formula  space group  system  functional  result
MoSi2-type OsAl2  -  -  TM  computed band-gap energy 0.4 eV
trigonal SrOs2O6  P-31m, No. 162  biaxial ε_∥ = +1.5%, (0001) plane  SevenNet-l3i5 (machine-learned potential)  energy difference ΔE with respect to the unstrained lattice 4.974 meV/atom; mean in-plane stress σ_∥ (positive = tensile) 3.800 GPa